Computed values

Q: What does CCSD(T)//ωB97X-D3(BJ) give for gaseous TiCl3(OSiH3) (name: trichloro(siloxo)titanium) (remark: not checked against measurements; a large triples correction)?
A: The adiabatic electron affinity is 2.32 eV and the anion vertical detachment energy is 2.97 eV.

Q: What does B2GP-PLYP-D3(BJ)//ωB97X-D3(BJ) give for gaseous ZnEt(OEt) (name: ethoxo(ethyl)zinc) (remark: not checked against measurements; the ion is at best metastable)?
A: The adiabatic electron affinity is -0.14 eV and the anion vertical detachment energy is 0.73 eV.

Task: estimate the B2GP-PLYP-D3(BJ)//ωB97X-D3(BJ) result for gaseous SiMe2Cl (name: chlorodimethylsilicon).
Answer: adiabatic electron affinity 1.43 eV

Q: What does ωB97M-V//ωB97X-D3(BJ) give for gaseous ScHCl (name: chlorohydridoscandium) (remark: not checked against measurements; spin-contaminated)?
A: The adiabatic electron affinity is 1.00 eV.